Calculated properties

gas-phase ligand exchange MoCp2Cl2 + AlCl3 → MoCpCl3 + AlCpCl2 / ωB97M-V//ωB97X-D3(BJ) (remark: not checked against measurements; one step's saddle wasn't found in DFT) / enthalpy change from the isolated reactants to the transition state of step 1 of 2 on the S = 1 surface at 298 K 56.8 kJ/mol
hydroxylated (101) face of α-cristobalite SiO2 with 4.9 OH nm⁻² present as single silanols, band of the antisymmetric C-H stretch of CH3 bonded to N (the higher in wavenumber of 2 such; 6 modes per cell) at the reacting site after the step La-O-H* + Hf(NMe2)4 → La-O-Hf(NMe2)3* + HNMe2 (earlier: LaCp3 binds at O-H and loses Cp as CpH, then H2O replaces the grafted group's Cp with OH, releasing CpH (twice)), 1.6 nm² supercell / r2SCAN+rVV10 (remark: such values missed their lab check in r2SCAN+rVV10; other bonds also changed, which the equation doesn't show; the product may have lower forms) / intensity-weighted average harmonic wavenumber 3034 1/cm / 0→1 transition wavenumber (Morse oscillator estimate) 2902 1/cm / ν̃_harm with H replaced by ²H 2246 1/cm
FSG dielectric (SiOF) with [F] = 7 at.% (Si36F8O68), reaction Si-O + H2S → Si-SH + H-O of one molecule with one Si-O bond, at one 1.59 Å bond picked as typical, with the attacked Si bonded to 1 F and 3 O, and the leaving O to 2 Si at an angle of 153° to the bond, with the molecule beside it, before it reacts / r2SCAN+rVV10 (remark: the glass is a bond-switching model) / QTAIM charge of the attacked Si center 3.28 e / Bader effective charge of the departing O atom -1.64 e / Bader charge on the S atom of the molecule 0.12 e / Bader effective charge of the H atom that undergoes transfer -0.04 e
Al(CH3) adsorbate on the RhAl(110) slab with mixed Al–Rh termination and a pre-existing P adlayer of 5.9 atoms/nm², 1.01 nm² surface supercell / r2SCAN+rVV10//rev-vdW-DF2 (remark: the same calculation in rev-vdW-DF2 missed its lab check on clean surfaces; the surface itself rearranges) / formation energy (reference species: Al(s), CH4(g), H2(g)) -1.12 eV / change in E_ads with respect to the pristine surface (positive = less strongly bound) -0.10 eV
Li-for-W substitution in amorphous W39Si23N38, average over sites / PBEsol on r2SCAN geometries (remark: not checked against measurements; a learned potential made the glass; sites were chosen for an easy hop of the host's atom) / jump barrier into an adjacent tungsten vacancy 0.25 eV
Si(111) surface with each topmost Si atom bonded to one Cl atom, etch step (*Si)3SiCl + H2O(g) → (*Si)3Si(OH) + HCl(g) (H2O replacing Cl), 1.15 nm² supercell / transition-state theory on rev-vdW-DF2//r2SCAN+rVV10 (remark: r2SCAN+rVV10 missed its lab check on barriers) / common logarithm of the rate in s⁻¹ per empty site for crossing the barrier from the gas at 1 Torr and 25 °C -13.7 / common logarithm of the rate in s⁻¹ per empty site for crossing the barrier from the gas at 1 Torr and 250 °C -7.2 / common logarithm of the rate in s⁻¹ per empty site for crossing the barrier from the gas at 1 Torr and 600 °C -3.7
zircon-type ZrSiO4, Al substitutional on Si, charge +1, spin 1, about C2 symmetry, nucleus: Al with 4 O at 1.68 to 1.79 Å, part of the defect, 1.79 Å from the atom with the most spin / r2SCAN on HSE06 geometries (remark: a lower, rearranged state exists; the isotropic part lacks core polarization) / ²⁷Al isotropic hyperfine coupling constant -21.7 MHz / b(²⁷Al) = (A_∥ − A_iso)/2 0.64 MHz
alpha-Al2O3 in R-3c, N on O's site next to Si on Al's site, charge +1, spin 1/2, about C1 symmetry, nucleus: N with 1 Si at 1.80 Å and 3 Al at 1.93 to 2.16 Å, part of the defect and with the most spin / DD-PBE0 on HSE06 geometries / isotropic hyperfine parameter A_iso of ¹⁴N 24.1 MHz / ¹⁴N dipolar HFCC A_dip (A∥ = A_iso + 2A_dip) 39.3 MHz / ¹⁴N nuclear quadrupole coupling constant 5.75 MHz / Voronoi spin population of the atom 0.831 electrons
wurtzite GaN in P63mc, Ru on Ga's site, charge +2, spin 1/2, about Cs symmetry, nucleus: Ga with 4 N at 1.92 to 2.02 Å, 3.24 Å from the atom with the most spin, mean of 2 alike / DFT-HSE06 (remark: the isotropic part lacks core polarization) / A_iso(⁶⁹Ga) 4.53 MHz / b(⁶⁹Ga) (axial hf term, A∥ = a + 2b) 1.79 MHz
bare cubic TaN(100), distorted, Cl atom (bonded to 2 Ta of the surface) of reacted SiCl2 (split into ClSi (on N and Ta) and Cl (on Ta)), coverage 0.65 per nm² / r2SCAN on r2SCAN+rVV10 geometries (remark: the thin slab distorts; the surface is metastable, as it has a lower form; includes a rearrangement of the slab; other products may be lower) / Bader charge on Cl in the ground state -0.69 e / QTAIM charge of Cl in the presence of the core hole, including the hole's charge -0.04 e / screening electrons gained by the adsorbate with the core hole (Bader count, which overstates charge transfer) 0.40
interfacial Ru at coincident Rh(111)/w-AlN(000-1) (N-terminated), solute coverage 1 atom per 0.75 nm², 4:3 coincidence cell, 30° rotation, AlN strained -0.1% and -0.1% / DFT-PBEsol (remark: not checked against measurements; an idealized interface, with no sites tried inside the AlN) / energy change on moving the solute from a substitutional site in bulk Rh to the most stable segregation site -0.09 eV
reaction Cu(P(CH3)3)(acac)* → Cu(CH3C(O)CHC(CH2)O)(P(CH3)3)* + H* on Al-terminated θ-CuAl2(001) precovered with 1.6 acac per nm², 1.83 nm² cell, acac: acetylacetonate / harmonic transition-state theory on rev-vdW-DF2 (remark: this method missed its lab check on clean surfaces' barriers; the surface itself rearranges; an adsorbed state may be short-lived; it may split as it lands; may be too fast, as any rise to the separated fragments isn't counted) / log10(k_1/s⁻¹), forward step, T = 200 °C -3.0 / log10(k_1/s⁻¹), forward step, T = 300 °C -0.2 / log10(k_1/s⁻¹), forward step, T = 400 °C 1.8
F-terminated Ge(110) with one F per top-layer Ge atom, etch step (*Ge)GeF3 + F(g) → *Ge• + GeF4(g) (F• breaking the last Ge-Ge back bond; once the site has reacted with 2 F2), surface unit cell of 1.36 nm² / HSE06-D3(BJ)//r2SCAN+rVV10 with a ωB97M-V cluster correction (remark: not checked against measurements; other bonds change too) / net reaction energy including product desorption, relative to the separated reactants -3.36 eV / E(adsorbed products) − E(separated reactants) -3.78 eV / energy of the desorbed gaseous product relative to its adsorbed state 0.42 eV
HfZrO4 in Pc, Ta on Hf's site next to interstitial O, polar orthorhombic phase, Hf and Zr in alternate (001) planes, charge -1, atom: Hf with 8 O at 2.05 to 2.36 Å, 4.2 Å from the defect / HSE06 ΔSCF on r2SCAN geometries (remark: such values missed their lab check, which had only other elements; the frozen core may make Hf's shifts 10 to 20% too large) / ΔE_B(Hf 4f) relative to the perfect crystal -0.09 eV
SiGe (F-43m) with Mg on 3.12% of the Si sites (7.3×10²⁰ cm⁻³), ordered alloy, periodic array of neutral dopants, at the undoped r2SCAN lattice, no spin-orbit coupling / HSE06 on r2SCAN geometries (remark: not checked against measurements; a negative gap means that bands overlap; its carriers are neither clearly free nor bound) / calculated E_g between filled and empty bands (doped supercell, sampled k-points) -0.325 eV
amorphous In-Ga-Zn oxide (In:Ga:Zn = 1:3:6), O atom (bonded to 2 In and 2 Zn; 3.69 Å from the defect) at interstitial H (charge -1; as H on metal; nearest metals Zn at 1.6 Å, Zn at 1.7 Å, Zn at 2.9 Å, Zn at 3.1 Å and Zn at 3.2 Å) / HSE06 on r2SCAN geometries (remark: such values missed their lab check; a learned potential made the glass; usually not the lowest form at this charge; includes a lasting rearrangement of the glass) / ¹⁷O quadrupole coupling constant (C_Q) -1.93 MHz
W2C (ditungsten carbide) in P-31m, No. 162, Be diffusing by the vacancy mechanism, substitutional on the W site, paired with V_W / optB86b-vdW on r2SCAN geometries (remark: not checked against measurements; activation energies built on it missed their lab check) / barrier to migration parallel to the (001) plane 2.40 eV / upper-bound activation energy for migration in three dimensions 2.62 eV / E_saddle,max (solute hops) − E_min (solute–vacancy pair) 2.25 eV
amorphous In-Zn-O with In:Zn = 5:1, O atom (bonded to 2 In and 2 Zn; 3.90 Å from the defect) at an O vacancy (charge 0; the missing O was bonded to 3 In; nearest metals In at 1.8 Å, In at 1.9 Å, In at 2.2 Å, Zn at 3.4 Å and Zn at 3.5 Å) / DFT-r2SCAN (remark: not checked against measurements; a learned potential made the glass; it may ionize in a larger cell; includes a lasting rearrangement of the glass; with the core hole its sign may differ) / initial-state oxygen 1s core-electron binding energy minus its mean value in the film without defects -0.20 eV / defect-induced initial-state shift in the O 1s binding energy of the same atom -0.16 eV
interfacial As at coincident Mo(001)/TiN(001), solute coverage 1 atom per 0.79 nm², 8:9 coincidence cell, 45° rotation, TiN strained -0.7% and -0.7% / DFT-PBEsol (remark: the same calculation in r2SCAN missed its lab check; an idealized interface, with no sites tried inside the TiN) / solute-induced change in the work of separation per solute atom in the Rice-Wang model, solute on the TiN side after fracture (negative = embrittling) 2.00 eV
(110) facet of MgF2, ligand transfer F* + SiHCl(CH3)2 → H* + SiFCl(CH3)2, which hands H to a top Mg atom (originally bonded to 5 F), surface unit cell of 1.58 nm² / transition-state theory on HSE06-D3(BJ)//r2SCAN+rVV10 (remark: r2SCAN+rVV10 missed its lab check on barriers; a lower path may exist; the barrier may be largely the molecule's release from another site; the products lie above the transition state) / log10 of the pseudo-first-order rate constant in s⁻¹ per free site, from the gas at 1 Torr and 250 °C -5.5 / log10 of the pseudo-first-order rate constant in s⁻¹ per free site, from the gas at 1 Torr and 350 °C -4.5 / log10 k_ads→TS (s⁻¹) at 150 °C, adsorbed state as reactant -6.9 / log10 k_ads→TS (s⁻¹) at 250 °C, adsorbed state as reactant -3.3 / log10 k_ads→TS (s⁻¹) at 350 °C, adsorbed state as reactant -0.8
CHCHNH adsorbed on Co/Si-terminated CoSi2(110) / rev-vdW-DF2 (remark: this method missed its lab check) / formation energy referenced to gas-phase CH4, NH3 and H2 1.37 eV
clean (111) surface of platinum, C atom (in CH3; bonded to 3 H, and to Pt of the surface; one of 2 alike) of reacted AlMe3 (split into CH3Al (on Pt) and 2 × CH3 (on Pt)), at a coverage of 0.94/nm² / r2SCAN ΔSCF on r2SCAN+rVV10 geometries (remark: not checked against measurements; other products may be lower) / vacuum-referenced C 1s BE shift (adsorbate-free substrate's work function added) from the vapor-phase AlMe3 value for C with bonds to 3 H and Al -0.71 eV / initial-state part of the C 1s shift (relative to C bonded to 3 H and Al in gaseous AlMe3, after adding the adsorbate-free surface's work function) 2.30 eV / final-state (screening) part of the C 1s shift (relative to C bonded to 3 H and Al in gaseous AlMe3, after adding the adsorbate-free surface's work function) -3.01 eV
amorphous In-Zn-O with In:Zn = 1:1, Zn atom (bonded to 4 O; to 5 O without the defect; 2.32 Å from the defect) at an O vacancy holding one H (charge +1; as H on metal; the missing O was bonded to 1 In and 3 Zn; nearest metals Zn at 2.0 Å, In at 2.2 Å, Zn at 2.3 Å, In at 3.0 Å and Zn at 3.1 Å) / HSE06 on r2SCAN geometries (remark: such values missed their lab check; a learned potential made the glass; includes a lasting rearrangement of the glass) / ⁶⁷Zn NMR quadrupolar coupling parameter C_Q 26.2 MHz
coherently strained Al0.25Ga0.75N on GaN(0001), Al atom (bonded to 3 N at 1.85 to 1.86 Å; 2.0 Å from the defect's centre; 6.1 Å into the Al0.25Ga0.75N from the interface at the N face (000-1) of GaN) at an N vacancy (charge +1; 6.1 Å into the Al0.25Ga0.75N from the interface at the Ga face (0001) of GaN) in a stack / DFT-HSE06 (remark: one small model of the interface; the alloy is an ordered stand-in) / IAO-derived net atomic charge q(Al) in the ground state 0.99 e
In-site Cu with added H close to the a-HfO2/a-In2O3 interface, 3.2 Å from interface 1 on the amorphous In2O3 side / DFT-r2SCAN (remark: one site in one model; includes a wider rearrangement of the stack; its depth differs with its charge; not checked against measurements) / E_b(H) referenced to H interstitial 4.9 Å inside a-In2O3, bound > 0, E_F = midgap of a-In2O3 -0.01 eV / energy to release H to an interstitial site 4.9 Å into amorphous In2O3, Fermi level at the CBM of amorphous In2O3 0.15 eV
(111) rs-MgO/rs-ZnO SL, alternating 2 and 1 cation layers, stress-free, space group P-3m1 / HSE06 on r2SCAN+rVV10 geometries (remark: not checked against measurements) / calculated electronic band gap 5.0 eV
CoGe2Y in Cmcm, No. 63 / r2SCAN + spin-orbit coupling + Boltzmann transport (remark: the same calculation in r2SCAN missed its lab check) / phonon-limited electrical resistivity along a at 373 K 22.7 uOhm cm / ρ_ph along the b axis at 373 K 79.2 uOhm cm / phonon-limited electrical resistivity along c at 373 K 18.3 uOhm cm / direction-averaged phonon-limited resistivity at 373 K 27.0 uOhm cm
galena (lead sulfide) in Fm-3m, No. 225, Ni at an interstitial site / r2SCAN+rVV10 / Bader charge of the Ni atom in charge state +2 0.65 e / Bader charge of the Ni atom in charge state +1 0.41 e / Bader charge of the Ni atom in charge state 0 0.11 e
isolated Cu adatom on Zn(0001) / transition-state theory on RPBE with r2SCAN+rVV10's prefactor (remark: the same calculation in r2SCAN+rVV10 missed its lab check on barriers; the prefactor is assumed, and may be tenfold off) / per-path rate constant for adatom exchange with a surface atom at 25 °C 7.7e+06 s⁻¹ / per-path rate constant for adatom exchange with a surface atom at 100 °C 9.6e+07 s⁻¹ / per-path rate constant for adatom exchange with a surface atom at 250 °C 1.7e+09 s⁻¹ / per-path rate constant for adatom exchange with a surface atom at 400 °C 8.5e+09 s⁻¹
GeF(hmds)(g) → GeF(g) + hmds(g), hmds: bis(trimethylsilyl)amido / r2SCAN-D4//ωB97X-D3(BJ) (remark: not checked against measurements) / bond dissociation energy at 0 K 3.88 eV
zinc blende ZnS, Au substitutional on Zn, M_tot = 1 μ_B at q = 0, M_tot = 0 μ_B at q = -1 / DFT-r2SCAN (remark: this method missed its lab check) / (0/−) defect level above the top of the valence band 0.70 eV / (0/−) defect level below the bottom of the conduction band 2.01 eV; vs measured: ZnS (phase not stated): defect level above the valence band 1200 meV (for Au, acceptor)
a shorted capacitor of tetragonal (P4mm) PbZr0.5Ti0.5O3 (001) between TiN(001) electrodes, 16 cation planes thick, ending in (Zr,Ti)O2 below and PbO above, ordered alloy, rock-salt TiN strained to fit the film, abrupt single-domain model, at the top electrode / RPBE on r2SCAN+rVV10 geometries (remark: the same calculation in r2SCAN+rVV10 missed its lab check; the electrode is strained by up to 5.5%; sensitive to spin; a band edge may be pinned at the Fermi level; carriers spilled into the film in r2SCAN+rVV10, so barriers and fields reflect a pinned band edge, not the interface; electrons in the film probably pin an interface's barrier; includes any change in the interface's bonding) / Φ_n(P away from electrode) − Φ_n(P toward electrode) -0.20 eV